DFT results

compound	symmetry	system	method	result
AgScSi₂O₆	C2/c	temperature: 300	r2SCAN	lattice thermal conductivity along c at 300 K by the Boltzmann equation in r2SCAN 4.61 W/(m K)
TaW₂O₇F₂	C2	-	r2SCAN	width of the clear window above the lowest plasmon 1.82 eV; width of the hyperbolic range of photon energy 0.18 eV; chroma C* 13; lightness L* 30; redness a* -1; yellowness b* -13
neodymium chromium boride (NdCrB₄)	Cmmm	(131) surface plane	r2SCAN	work function 3.68 eV
lithium copper vanadium sulfide (Li₂CuVS₄)	P4̄2m	temperature: 300	HSE06	lattice thermal conductivity along c at 300 K by the Boltzmann equation in HSE06 9.99 W/(m K)